Computed values

a-InGaZnO₄ cooled at a rate of 270 × 10¹² K/s, In atom (bonded to 4 O; to 5 O without the defect; 3.24 Å from the defect) at an O vacancy holding two H (charge 0; as two H on metals; the missing O was bonded to 2 In and 2 Zn; nearest metals Zn at 1.8 Å, Zn at 2.0 Å, In at 2.2 Å, Ga at 3.4 Å and Ga at 3.5 Å)
functional: HSE06 on r²SCAN geometries
remark: such values missed their lab check, which had only other elements; a learned potential made the glass; includes a lasting rearrangement of the glass; the sign means little, as η is near 1
¹¹⁵In quadrupolar coupling constant C_Q: -322 MHz